| Compound | Space group | System | Functional | Result |
|---|---|---|---|---|
| ordered Hf0.5Zr0.5TeSe | - | freestanding sheet, biaxially strained in plane by +1.6% | HSE06 | E_vac − E_CBM 4.73 eV |
| ordered Hf0.25Ti0.75O2 | C222, #21 | at 4 GPa | PBEsol | mean atomic volume 11.8 Å3/atom |